In for Si in plane 2 (site 1, with 4 Si as neighbours) at a contact of amorphous Ti0.50Si0.50 on Si, sample 4 by PET-MAD (a learned potential, unrelaxed) → impurity segregation energy from the bulk -0.227 eV
O* on the Al monolayer of Al/Re/Ru(0001) with -0.5% applied strain by PET-MAD (a learned potential) → E<sub>ad</sub> of O at 1/4 ML coverage -5.29 eV, differential O adsorption energy from 1/4 to 1/2 ML -5.03 eV, adsorption energy E<sub>ads</sub> of the O added between 1/2 and 1 ML -5.92 eV, perpendicular stretch frequency ν<sub>⊥</sub> of O adatoms at 1/4 ML 432 cm^-1